Calculated properties

| compound | system | theory | remark | Maxwellian EII rate coefficient at kT_e = 2 eV [m³/s] | Maxwellian EII rate coefficient at kT_e = 3 eV [m³/s] | Maxwellian EII rate coefficient at kT_e = 5 eV [m³/s] | Maxwellian EII rate coefficient at kT_e = 10 eV [m³/s] |
|---|---|---|---|---|---|---|---|
| gaseous Y(vinyl)Cl2 | name: dichloro(vinyl)yttrium | binary-encounter-Bethe (BEB) theory on Hartree-Fock orbitals with an ωB97M-V threshold | not checked against measurements; Hartree-Fock's electronic state may differ from DFT's | 3.5e-16 | 3.2e-15 | 2.1e-14 | 1.1e-13 |
| gaseous HfPh(OMe)3 | name: trimethoxo(phenyl)hafnium | binary-encounter-Bethe (BEB) theory on Hartree-Fock orbitals with an ωB97M-V threshold | not checked against measurements; Hartree-Fock's electronic state may differ from DFT's | 9.3e-16 | 6.4e-15 | 3.9e-14 | 2e-13 |
| gaseous norbornadiene | name: bicyclo[2.2.1]hepta-2,5-diene | binary-encounter-Bethe (BEB) theory on Hartree-Fock orbitals with an ωB97M-V threshold | not checked against measurements | 5.1e-16 | 3.6e-15 | 2.1e-14 | 1.1e-13 |
| gaseous TaF5(py) | name: pentafluoro(pyridine)tantalum | binary-encounter-Bethe (BEB) theory on Hartree-Fock orbitals with an ωB97M-V threshold | not checked against measurements; Hartree-Fock's electronic state may differ from DFT's | 1.3e-16 | 1.4e-15 | 1.2e-14 | 8.3e-14 |
| gaseous SnMeF2 | name: difluoro(methyl)tin | binary-encounter-Bethe (BEB) theory on Hartree-Fock orbitals with an ωB97M-V threshold | not checked against measurements | 1.3e-16 | 1e-15 | 7.4e-15 | 4.4e-14 |
| gaseous Rh(OAc)3 | name: tris(acetato)rhodium | binary-encounter-Bethe (BEB) theory on Hartree-Fock orbitals with an ωB97M-V threshold | not checked against measurements; its ionization threshold is unsure; Hartree-Fock's electronic state may differ from DFT's | 2.3e-16 | 2.3e-15 | 1.9e-14 | 1.3e-13 |
| gaseous CoMe(CO)4 | name: tetracarbonyl(methyl)cobalt | binary-encounter-Bethe (BEB) theory on Hartree-Fock orbitals with an ωB97M-V threshold | not checked against measurements; its ionization threshold is unsure; Hartree-Fock's electronic state may differ from DFT's | 3.7e-16 | 2.4e-15 | 1.4e-14 | 8.1e-14 |
| gaseous Mo(NtBu)2(OH)2 | name: bis(tert-butylimido)dihydroxomolybdenum | binary-encounter-Bethe (BEB) theory on Hartree-Fock orbitals with an ωB97M-V threshold | not checked against measurements; Hartree-Fock's electronic state may differ from DFT's | 5.6e-16 | 4.8e-15 | 3.4e-14 | 1.9e-13 |
| gaseous PH2(NEt2) | name: (diethylamino)phosphine | binary-encounter-Bethe (BEB) theory on Hartree-Fock orbitals with an ωB97M-V threshold | not checked against measurements | 5.5e-16 | 3.8e-15 | 2.3e-14 | 1.2e-13 |
| gaseous COI2 | name: diiodooxocarbon | binary-encounter-Bethe (BEB) theory on Hartree-Fock orbitals with an ωB97M-V threshold | not checked against measurements | 4.9e-16 | 3.7e-15 | 2.2e-14 | 1e-13 |
| gaseous NH2F | name: fluoroamine | binary-encounter-Bethe (BEB) theory on Hartree-Fock orbitals with an ωB97M-V threshold | not checked against measurements | 3.2e-17 | 3.2e-16 | 2.6e-15 | 1.7e-14 |
| gaseous Si(vinyl)4 | name: tetravinylsilane | binary-encounter-Bethe (BEB) theory on Hartree-Fock orbitals with an ωB97M-V threshold | not checked against measurements | 6.2e-16 | 4.9e-15 | 3.1e-14 | 1.6e-13 |